Computed values

gaseous RuClBr3⁻, quartet, anion of: tribromochlororuthenium by ωB97M-V//ωB97X-D3(BJ) (remark: a ground state's spin is unsure) → quartet-to-sextet electronic energy change 0.10 eV, relative electronic energy of the doublet state (quartet = 0) 0.27 eV
gaseous ReO, name: rhenium monoxide by PBE0-D3(BJ)//ωB97X-D3(BJ) (remark: a ground state's spin is unsure; lacks the spin-orbit correction) → quartet-to-sextet electronic energy change -0.09 eV
gaseous OsS⁻, quartet, anion of: osmium monosulfide by PBE0-D3(BJ)//ωB97X-D3(BJ) → quartet-to-sextet electronic energy change 0.39 eV
gaseous Cr(CO)2⁻, quartet, anion of: dicarbonylchromium by ωB97M-V//ωB97X-D3(BJ) (remark: the sextet is spin-contaminated, so the true gap may differ much; a ground state's spin is unsure; spin-contaminated) → quartet-to-sextet electronic energy change 0.07 eV